[PBEsol] HgZnSSe in Pm, no. 6: cell volume per atom = 24 A^3/atom
[HSE06] Zr6NbC7 in R-3m, no. 166, neutral zirconium-site vacancy (V_Zr) (site 2 of 3), 42-site supercell, all Δμ = 0 relative to the elemental phases (remark: doubtful: it includes the strain energy of another functional's geometry): defect formation enthalpy ΔH_f = 9.1 eV
[SOGGA] Hf2CrSi2 in P4/mbm (remark: doubtful: it includes the strain energy of another functional's geometry): heat of formation = -0.7 eV per atom
[optB88-vdW] Au2CuGa2 in Fmm2, no. 42: calculated bandgap = 0.0 eV